Simulation summary

Crystal	Space group	Method	Reflectance (450 nm) [%]	Reflectance (550 nm) [%]	Reflectance (633 nm) [%]	Reflectance (650 nm) [%]
Y3SnN2	P63/mmc	DFT-r2SCAN	40	46	53	54
YNb2Pd9	I4/mmm	DFT-r2SCAN	57	57	54	55
Zr3NiCuAuAl3	P-6	DFT-r2SCAN	51	52	55	56
Ni6Zn2CN	P4/mmm	DFT-r2SCAN	34	47	46	46
Ba2PdSn3	Fmmm	DFT-r2SCAN	40	41	42	42
LaAuGa3	Cmcm	DFT-r2SCAN	54	57	58	58
VWMo2	P4/mmm	DFT-r2SCAN	57	56	59	60
RhPd5Zn6	Cmmm	DFT-r2SCAN	50	53	57	57
TaNi3	Pmmn	DFT-r2SCAN	57	55	54	54
Y5Rh2Ge	I4/mcm	DFT-r2SCAN	49	48	52	53
NbMoPt6	Pmm2	DFT-r2SCAN	62	61	59	59
Sc3ZrRh4	R-3m	DFT-r2SCAN	32	38	52	53
LaSe3	Cmcm	r2SCAN+rVV10	37	64	68	68
Sc6Sb2As3Te	C2/m	DFT-r2SCAN	42	38	39	40
Y2BiS	R-3m	r2SCAN+rVV10	39	32	31	31
CaLaPd2Ge4	Amm2	DFT-r2SCAN	44	45	49	50